TiTaN$_2$ (space group #187), at 8 GPa
functional: PET-MAD-S 1.6 (machine-learned potential)
cell volume per atom: 9.8 A^3/atom

Pb$_3$C$_2$Ge (space group #156)
functional: PET-OMat-S (machine-learned potential)
cell volume per atom: 23.5 A^3/atom

PdCoB (space group #69)
functional: PET-OMat-S (machine-learned potential)
cell volume per atom: 10.5 A^3/atom

cubic perovskite cesium calcium fluoride, +1% biaxial strain parallel to (001)
functional: DFT (LDA)
cell volume per atom: 17.7 A^3/atom

CrRu3Si4 (space group R3)
functional: PET-OMat-S (machine-learned potential)
cell volume per atom: 13.1 A^3/atom

Ni$_2$TaSi (space group #99)
functional: PET-OMat-S (machine-learned potential)
cell volume per atom: 12.8 A^3/atom

SnGe$_2$O$_6$ (space group #21)
functional: rigid-ion Morse (force field)
cell volume per atom: 19.2 A^3/atom

Bi$_4$Se$_3$Te$_3$ (space group #5)
functional: DFT-PBEsol
cell volume per atom: 30.7 A^3/atom